Simulation summary

At the HSE06 on r²SCAN geometries level, an O atom (bonded to 1 In, 1 Ga and 2 Zn; 3.96 Å from the defect) at interstitial H (charge +1; as a hydroxyl; nearest metals Ga at 2.3 Å, In at 2.5 Å, Ga at 2.5 Å, Zn at 2.6 Å and Ga at 2.7 Å) in a-InGaZnO$_{4}$ cooled at a rate of 270 × 10¹² K/s (remark: such values missed their lab check; a learned potential made the glass) shows a ¹⁷O C_Q of 1.66 MHz.
At the HSE06 on r²SCAN geometries level, an O atom (bonded to 1 In and 2 Ga; 3.87 Å from the defect) at interstitial H (charge +1; as a hydroxyl; nearest metals Zn at 2.2 Å, Ga at 2.5 Å, Ga at 2.8 Å, Zn at 2.8 Å and In at 3.0 Å) in In-Ga-Zn oxide (amorphous, 3:1:2 metal atomic ratio) (remark: such values missed their lab check; a learned potential made the glass; the sign means little, as η is near 1) shows a ¹⁷O C_Q of -4.95 MHz.
According to LAK on r²SCAN geometries, an O atom (bonded to 3 Ga at 1.83 to 2.03 Å) in amorphous Ga-Zn oxide (Ga:Zn = 2:1) (defect-free, quenched sample 2) (remark: such values missed their lab check; a learned potential made the glass) has a ¹⁷O C_Q of 5.80 MHz.
According to LAK on r²SCAN geometries, an O atom (bonded to 1 In, 1 Ga and 1 Zn at 1.85 to 2.14 Å) in In-Ga-Zn oxide (amorphous, 4:2:3 metal atomic ratio) (defect-free quenched configuration #4) (remark: such values missed their lab check; a learned potential made the glass) has a ¹⁷O C_Q of 4.67 MHz.
At the LAK on r²SCAN geometries level, an O atom (bonded to 1 In, 1 Ga and 1 Zn; 3.74 Å from the defect) at interstitial H (charge -1; as H on metal; nearest metals Zn at 1.6 Å, Zn at 1.7 Å, Ga at 2.3 Å, Zn at 2.8 Å and In at 3.1 Å) in In-Ga-Zn oxide (amorphous, 1:3:6 metal atomic ratio) (remark: such values missed their lab check; a learned potential made the glass; usually not the lowest form at this charge) shows a ¹⁷O C_Q of 5.03 MHz.